{"formula": "bare rutile GeO2(110)", "case": "etch step COF2(g) → COF (on 1 O) + F (on 1 Ge) (COF2 breaking its C-F bond), 1.07 nm² cell", "xc": "r2SCAN+rVV10", "remark": "not checked against measurements; sensitive to the slab's thickness", "energy barrier from the adsorbed reactants to the transition state [eV]": 0.68, "transition-state energy minus the sum of the isolated reactant energies [eV]": -0.18, "reverse activation barrier [eV]": 1.48, "overall reaction barrier, taken as the greatest climb from any state to one after it [eV]": 0.68}
{"formula": "sinoite (Si2N2O)", "case": "Co interstitial, ground-state configuration along the migration path", "xc": "r2SCAN", "remark": "a rival form or path lies close; the supercell may bias an open shell's anisotropy; not checked against measurements", "minimum principal component of the elastic dipole tensor for q = 0 (positive = expansive) [eV]": -4.4, "intermediate principal elastic dipole component, charge 0 (sign convention: positive = expansive) [eV]": -1.8, "largest principal value of the elastic dipole tensor in charge state 0 (positive for lattice expansion) [eV]": -0.8}
{"formula": "thermal ALD of CoSi with an Co[iPrNC(CH3)NiPr]2 half-cycle followed by a SiH3N(CH3)2 half-cycle on Co/Si-terminated CoSi(100)", "case": "doses: 10 Pa for 2 s then 100 Pa for 10 s, with 5 s purges, iPr-amd: N,N'-diisopropylacetamidinate", "xc": "a mean-field microkinetic model on RPBE//rev-vdW-DF2 (worse than guessing on published processes)", "remark": "this model missed its lab check; growth from the precursor alone may be false; the precursor already loosens a ligand as it lands; the model has no sink for the precursor's carbon, so any that stays limits growth; the precursor may be bound too weakly, as this method favours another spin; no growth of CoSi; that may be false, as this functional puts deposition too far uphill", "net growth per cycle of cobalt at a deposition temperature of 200 °C [atoms/nm²]": 0.00, "net growth per cycle of silicon at a deposition temperature of 200 °C [atoms/nm²]": 0.00, "net growth per cycle of cobalt at a deposition temperature of 300 °C [atoms/nm²]": 0.00, "net growth per cycle of silicon at a deposition temperature of 300 °C [atoms/nm²]": 0.00, "net growth per cycle of cobalt at a deposition temperature of 400 °C [atoms/nm²]": 0.00, "net growth per cycle of silicon at a deposition temperature of 400 °C [atoms/nm²]": 0.00}
{"formula": "cristobalite-like GeSe2", "sg": "I-42d", "case": "interstitial Ni, in the growth that favours it most, with chemical potentials relative to the elements of -0.45 eV for Ni", "xc": "r2SCAN+rVV10 with HSE06 band edges", "remark": "a lower state may be missing; not checked against measurements", "formation energy E_f of the defect with charge +2 for a Fermi level at the top of the valence band [eV]": -0.49, "formation energy E_f of the defect with charge +1 for a Fermi level at the top of the valence band [eV]": -0.27, "formation energy E_f of the defect with charge 0 for a Fermi level at the top of the valence band [eV]": 1.08, "formation energy E_f of the defect with charge -1 for a Fermi level at the top of the valence band [eV]": 3.22, "defect formation energy E^f for a mid-gap Fermi level [eV]": 0.92}
{"formula": "C_Si near the nitrided SiO2/4H-SiC(11-20) interface", "case": "depth 6.8 Å in 4H-SiC, interface 1", "xc": "r2SCAN", "remark": "one site in one model; shallow levels aren't counted", "stable charge state across the 4H-SiC band gap [e]": 0.00}
{"formula": "O-site N near the a-SiO2/a-InGaZnO4 interface", "case": "site with 1 Ga, 1 In and 2 Zn neighbors in amorphous InGaZnO4, 3.0 Å away from interface 1", "xc": "r2SCAN", "remark": "one site in one model; a metastable level in HSE06; the glass itself may hold the carrier; not converged with the cell's size; the same calculation in HSE06 missed its lab check", "0/-1 CTL referenced to the VBM of amorphous InGaZnO4 [eV]": 1.04}
{"formula": "NH3 + I → NH2 + HI reaction with all species adsorbed on W(110)", "xc": "RPBE//rev-vdW-DF2", "remark": "a lower path, on which other bonds change too, may exist", "E_a relative to separately adsorbed reactants [eV]": 2.18}
{"formula": "Ti2AlC", "sg": "P63/mmc, no. 194", "case": "N trapped at a vacancy of C, nearest neighbors of N: 6 Ti", "xc": "r2SCAN", "remark": "rough, from a coarse k-mesh", "Ω_rel [Å³]": -4.1}
{"formula": "clean anatase-TiO2(101) slab", "case": "F atom (bonded to Ti of the surface; F-surface Ti 1.81 Å) of reacted NF3 (split into NO (with O from the slab, with no bond to the surface) and 3 × F (on Ti)), coverage 0.86 × 10¹⁴ cm⁻²", "xc": "PBEsol ΔSCF on r2SCAN+rVV10 geometries", "remark": "its lab check passed, but had no case like this; other products may be lower", "F 1s core-level binding energy (CLBE, from the surface's pre-adsorption vacuum level, aligned to one measured peak) [eV]": 689.47}
{"formula": "hexagonal La2O3", "case": "defect pair of substitutional Hf on the La site and an O interstitial, minimum-energy configuration at every charge state", "xc": "r2SCAN", "remark": "not checked against measurements", "transition level (-1/+1) above E_v [eV]": 1.09, "dε(+1/-1)/dP, referenced to the VBM [meV/GPa]": 11, "pressure coefficient of the depth of the (+1/-1) charge transition level below the conduction band edge [meV/GPa]": -9}
{"formula": "alpha-Al2O3", "case": "defect pair of substitutional Zn on the Al site and the Cu interstitial, charge +1, spin 1/2, about C1 symmetry, nucleus: Cu with 6 O at 1.95 to 2.09 Å, 1 Zn at 2.18 Å and 1 Al at 2.28 Å, part of the defect and with the most spin", "xc": "DD-PBE0 on HSE06 geometries", "remark": "not checked against measurements", "copper-63 quadrupolar coupling constant [MHz]": 134}
{"formula": "Al(N(CH3)2)3I adsorbed on Al/Cu-terminated η2-CuAl(001) (axes b < c < a)", "xc": "r2SCAN+rVV10//rev-vdW-DF2", "remark": "the same calculation in rev-vdW-DF2 missed its lab check", "ΔE_f (vs. Al(s), CH4(g), NH3(g), HI(g), H2(g)) [eV]": 0.38}
{"formula": "low-density a-InGaZnO4 (ρ = 5.24 g/cm³)", "case": "Ga atom (with a share of the trapped electrons; neighbours O at 1.86, 1.88 and 1.89 Å; nearest metal Zn at 2.59 Å; 1.56 Å from the defect) at an O vacancy with one H 2.4 Å away (charge -1; as H on metal; the missing O was bonded to 1 Ga and 2 Zn; the metals nearest to the vacant site are Zn at 1.5 Å, Ga at 1.6 Å, Zn at 1.6 Å, Zn at 3.5 Å and Ga at 3.6 Å)", "xc": "r2SCAN", "remark": "a learned potential made the glass; metals trap two of the electrons, and in HSE06 such forms are almost never as stable as charge +1", "increase in s-electron count within the atomic sphere relative to the same atom without the defect": 0.06}
{"formula": "otherwise hydrogen-saturated 2×1 silicon (001) surface", "case": "band of the bend of SiH bonded to three Si (the lower in wavenumber of 2 such; one mode per cell) at the reacting site after the step BH3(g) → BH2* + H* (at neighbouring atoms of two dimers in one row (bare Si and bare Si)), simulation cell of 2.4 nm²", "xc": "r2SCAN+rVV10", "remark": "the product may have lower forms", "harm. freq. [1/cm]": 607, "harmonic frequency with H replaced by D [1/cm]": 457}
{"formula": "zinc-blende GaAs", "sg": "F-43m", "case": "O on As's site next to Si on Ga's site, charge -1, spin 1/2, about Cs symmetry, nucleus: Ga with 4 As at 2.46 to 2.48 Å, 4.48 Å from the atom with the most spin, mean of 2 alike", "xc": "r2SCAN on HSE06 geometries", "remark": "this charge is never the stable one", "net spin within the atom's Voronoi cell [electrons]": 0.029}
{"formula": "Ru", "sg": "P63/mmc, no. 194", "case": "ordered alloy with Mn on 1 of 16 Ru sites, Ru15Mn (P-6m2), uncharged cell, stretched in the [0001] direction with all other strains free to relax", "xc": "PBEsol", "remark": "not checked against measurements; earlier instabilities weren't tested; the pure host has one before its peak", "ideal tensile strength (first maximum of the true stress) [GPa]": 41.3, "nominal tensile strain at the stress maximum [%]": 11.1, "change in ideal tensile strength relative to the pure host [%]": -13.3}
{"formula": "reaction Al(CH3CH(CH2)CH3)2(Me-amd)* → Al(CH3CH(CH2)CH3)(Me-amd)* + CH3CH(CH2)CH3* on Al/Cu-terminated θ-CuAl2(101)", "case": "Me-amd: N,N'-dimethylacetamidinate", "xc": "harmonic transition-state theory on optB88-vdW//rev-vdW-DF2", "remark": "the same calculation in rev-vdW-DF2 missed its lab check on barriers", "log10 of the rate constant of the forward reaction in s⁻¹ at 200 °C": 8.3, "log10 of the rate constant of the forward reaction in s⁻¹ at 300 °C": 9.0, "log10 of the rate constant of the forward reaction in s⁻¹ at 400 °C": 9.6, "base-10 logarithm of the per-site reverse rate constant in s⁻¹ at 300 °C and unit coverages": 5.7, "log10 γ at 300 °C, γ = reaction probability per gas-surface collision": 0.0}
{"formula": "TaBr adsorbed on an aluminum-terminated Al3Ta(110) slab precovered with 17.9 tantalum atoms per nm²", "case": "A = 1.4 nm²", "xc": "rev-vdW-DF2", "net Bader charge of the adsorbate [e]": -0.72, "ΔWF on adsorption [eV]": 0.01, "wavenumber of the stiffest harmonic adsorbate mode [1/cm]": 135}
{"formula": "tetragonal (P42/nmc) ZrO2 with La on 6.25% of the cation sites and H on 3.12% of the anion sites", "case": "stress-free, one quasi-random Zr30La2O62H2 cell", "xc": "r2SCAN+rVV10", "remark": "this method missed its lab check", "relative energy with respect to the ferroelectric Pca2_1 phase [meV per formula unit]": 24.3}
{"formula": "reaction Co(CH2CHCH2)(CO)3(g) + 2 SiH3N(CH3)2(g) → CoSi2(s) + CH3CHCH2(g) + 2 CH3NCH2(g) + 3 CO(g) + 7/2 H2(g)", "xc": "RPBE//rev-vdW-DF2", "remark": "this method missed its lab check, putting depositions too far uphill", "electronic energy of reaction [eV]": 2.69, "free energy change of the reaction at 200 °C, 1 bar of each gas [eV]": -1.92, "free energy change of the reaction at 300 °C, 1 bar of each gas [eV]": -2.77, "free energy change of the reaction at 400 °C, 1 bar of each gas [eV]": -3.61}
{"formula": "amorphous Si3N4 with 4.3 NH2 and 4.3 NH per nm²", "case": "band of the umbrella of CH3 bonded to Si (3 modes per cell) at the reacting site after the step N-H* + SiMe3(NMe2) → N-SiMe3* + HNMe2, 1.2 nm² cell", "xc": "PBEsol", "remark": "such values missed their lab check in r2SCAN+rVV10; one small patch, and a learned potential made the glass; the product may have lower forms", "harmonic vibrational frequency (intensity-weighted average) [1/cm]": 1201}
{"formula": "gaseous AlF3(OMe2)", "case": "name: (dimethyl ether)trifluoroaluminium", "xc": "G0W0@ωB97X-D3(BJ)//ωB97X-D3(BJ)", "remark": "not checked against measurements", "ionisation energy of occupied level 8, counted from the highest, degenerate levels grouped [eV]": 15.6, "ionisation energy of occupied level 9, counted from the highest, degenerate levels grouped [eV]": 16.0, "ionisation energy of occupied level 10, counted from the highest, degenerate levels grouped [eV]": 16.7, "ionisation energy of occupied level 11, counted from the highest, degenerate levels grouped [eV]": 18.2, "ionisation energy of occupied level 12, counted from the highest, degenerate levels grouped [eV]": 18.3, "ionisation energy of occupied level 13, counted from the highest, degenerate levels grouped [eV]": 19.0}
{"formula": "reaction C6H6* → cyclo[CCHCHCHCHCH]* + H* on Si-terminated tetragonal WSi2(112) precovered with 14.5 Si per nm²", "case": "A = 1.24 nm²", "xc": "r2SCAN+rVV10//rev-vdW-DF2", "remark": "the same calculation in rev-vdW-DF2 missed its lab check on clean surfaces' barriers; the layer rearranges into a lower form than its reference; an adsorbed state may be short-lived; the search may have missed a lower arrangement of the layer", "activation barrier relative to the adsorbed reactant [eV]": 1.16}
{"formula": "CuCl2 (001)", "case": "reaction Cu* + Cl* + CF3COOH(g) → Cu(CF3COO)* + HCl(g) at a top Cu atom (originally bonded to 4 Cl), cell area 1.67 nm²", "xc": "HSE06-D3(BJ)//r2SCAN+rVV10", "remark": "not checked against measurements; a lower magnetic state may exist", "ligand-uptake reaction energy [eV]": 0.78}
{"formula": "reaction Zr(MeCp)2* → Zr(cyclo[C(CH2)CHCHCHCH])(MeCp)* + H* on Al-terminated D023-ZrAl3(110)", "xc": "rev-vdW-DF2", "remark": "this method missed its lab check", "activation barrier relative to the adsorbed reactant [eV]": 1.27}
{"formula": "ZnS", "sg": "F-43m, no. 216", "case": "Li on Zn's site at the S core of the 30° Shockley partial, Burgers vector 1/6⟨112⟩, line along ⟨110⟩, glide plane (111), core structure: glide set, unreconstructed, one defect per 15.2 Å of line", "xc": "r2SCAN", "remark": "not checked against measurements; includes the potential of a charged line, which depends on the cell", "(+1/-1) transition level above the bulk valence band maximum for the defect at the dislocation core [eV]": 1.28}
{"formula": "Si at the Ir(111)/bcc Ta(110) coincidence interface", "case": "solute on the most open Ir site, interfacial coverage 1 atom / 0.77 nm², surface cells matched 6:5, rotation 19.5°, Ta strained 0.8% and -1.3%", "xc": "r2SCAN", "remark": "not checked against measurements; an idealized interface, with no sites tried inside the Ta", "segregation energy ΔE_seg from a bulk Ir substitutional site (negative if bound) [eV]": 0.06}
{"formula": "clean monoclinic ZrO2(-111) surface", "case": "N atom (bonded to 2 C and Sn, and to Zr of the surface; one of 2 alike) of intact adsorbed Sn(NMe2)4, coverage 0.75 × 10¹⁴ cm⁻²", "xc": "r2SCAN ΔSCF on r2SCAN+rVV10 geometries", "remark": "its lab check passed, but had no case like this", "N 1s core-level binding energy (CLBE, from the surface's pre-adsorption vacuum level, aligned to one measured peak) [eV]": 402.96}
{"formula": "initially bare monoclinic HfO2(-111), then modified (O replaced by 2 F: 5.3 per nm²)", "case": "recoil ejection of HfF from the surface, kick along the outward normal to the group HfF as a whole, which has 3 Hf-O and 4 Hf-F bonds to the surface and whose Hf lies 1.86 Å below the highest atom, 1.31 nm² cell at 0 K, one trajectory after a recoil of 20.54 eV, the departing fragment being the kicked atoms with any ligands that hung on them, less any that have broken away", "xc": "r2SCAN molecular dynamics", "remark": "may be off, as the trajectory didn't conserve energy well", "departing fragment's kinetic energy normal to the surface at 13.13 fs [eV]": 19.39, "departing fragment's kinetic energy normal to the surface at 23.66 fs [eV]": 17.32, "departing fragment's kinetic energy normal to the surface at 37.04 fs [eV]": 13.94, "departing fragment's kinetic energy normal to the surface at 51.36 fs [eV]": 10.20, "departing fragment's kinetic energy normal to the surface at 68.49 fs [eV]": 7.00, "departing fragment's kinetic energy normal to the surface at 88.5 fs [eV]": 5.06}
{"formula": "a-InZnO (In:Zn = 1:2)", "case": "Zn atom (bonded to 4 O; 3.84 Å from the defect) at interstitial H (charge -1; as a hydroxyl; nearest metals Zn at 2.4 Å, Zn at 2.4 Å, Zn at 2.4 Å, Zn at 2.4 Å and In at 2.5 Å)", "xc": "r2SCAN", "remark": "such values missed their lab check; a learned potential made the glass; it may ionize in a larger cell; metals trap two of the electrons, and in HSE06 such forms are almost never as stable as charge +1", "QCC C_Q for Zn-67 [MHz]": -27.4, "EFG asymmetry parameter η": 0.34}
{"formula": "HfZrO4", "sg": "Pc, no. 7", "case": "defect pair of substitutional Y on the Hf site and the H interstitial, polar orthorhombic phase, Hf and Zr in alternate (001) planes, charge +1, spin 1/2, about C1 symmetry, nucleus: Zr with 7 O at 2.06 to 2.24 Å, 2.16 Å from the atom with the most spin", "xc": "r2SCAN on HSE06 geometries", "remark": "the isotropic part lacks core polarization; in a test radical the isotropic part was over 25% off the all-electron value", "⁹¹Zr anisotropic hyperfine coupling constant b (A∥ = a + 2b) [MHz]": -0.49}
{"formula": "SiHC(CH3)(NCH3)2 on the Ni/Si-terminated NiSi(010) surface (b < a < c setting)", "xc": "rev-vdW-DF2", "net Bader charge of the adsorbate [e]": -1.17, "Δφ on adsorption at 1.16 nm² per adsorbate [eV]": -0.77, "wavenumber of the stiffest harmonic adsorbate mode [1/cm]": 3036}